- the gas-phase ion-pair formation e⁻ + MoF3(NH2) → MoF2(NH2)⁺ + F⁻ + e⁻: ωB97M-V//ωB97X-D3(BJ) (remark: not checked against measurements) thermodynamic threshold (T = 0 K) 9.66 eV
- gas-phase dissociative electron attachment e⁻ + Hf(NMe2)2(OH)2 → Hf(NMe2)2(OH)⁻ + OH: B2GP-PLYP-D3(BJ)//ωB97X-D3(BJ) (remark: not checked against measurements) thermodynamic threshold (T = 0 K) 5.45 eV
- reaction GeClBr(g) + e⁻ → GeBr⁺(g) + Cl⁻(g) + e⁻: ωB97M-V//ωB97X-D3(BJ) (remark: not checked against measurements) thermodynamic threshold (T = 0 K) 7.69 eV
- gas-phase dissociative electron attachment e⁻ + Hdmap → dmap⁻ + H, parent molecule: 1-dimethylamino-2-propanol, dmap: 1-dimethylamino-2-propoxyl radical: PBE0-D3(BJ)//ωB97X-D3(BJ) (remark: not checked against measurements) thermodynamic threshold (T = 0 K) 2.58 eV
- gas-phase dissociative electron attachment e⁻ + CuCl(vtms) → CuCl⁻ + SiMe3(vinyl), vtms: vinyltrimethylsilane: ωB97M-V//ωB97X-D3(BJ) (remark: not checked against measurements) thermodynamic threshold (T = 0 K) 0.46 eV
- e + GeF2I2 → F + GeFI2+ + 2e (dissociative ionization, gas phase): r²SCAN-D4//ωB97X-D3(BJ) (remark: not checked against measurements) thermodynamic threshold (T = 0 K) 13.01 eV
- gas-phase ion-pair formation e⁻ + TaF4(OSiMe3) → TaF3(OSiMe3)⁺ + F⁻ + e⁻: r²SCAN-D4//ωB97X-D3(BJ) (remark: not checked against measurements) thermodynamic threshold (T = 0 K) 9.13 eV
- ion-pair dissociation of gaseous GaF into Ga⁺ and F⁻ by electron impact: r²SCAN-D4//ωB97X-D3(BJ) (remark: not checked against measurements) thermodynamic threshold (T = 0 K) 8.87 eV
- gas-phase reaction e + BCl(OH2) → B(OH2) + Cl⁺ + 2e: PBE0-D3(BJ)//ωB97X-D3(BJ) (remark: not checked against measurements) thermodynamic threshold (T = 0 K) 18.00 eV
- e + CF2Br → F + CFBr+ + 2e (dissociative ionization, gas phase): B2GP-PLYP-D3(BJ)//ωB97X-D3(BJ) (remark: not checked against measurements) thermodynamic threshold (T = 0 K) 13.76 eV
- process OCH2CF3(g) + e⁻ → CF3CH2⁺(g, rearranged) + O(g) + 2e⁻, parent molecule: 2,2,2-trifluoroethoxyl radical: B2GP-PLYP-D3(BJ)//ωB97X-D3(BJ) (remark: not checked against measurements) thermodynamic threshold (T = 0 K) 12.74 eV
- reaction ReO2Br(g) + e⁻ → ReOBr⁺(g) + O⁻(g) + e⁻: ωB97M-V//ωB97X-D3(BJ) (remark: not checked against measurements) thermodynamic threshold (T = 0 K) 14.08 eV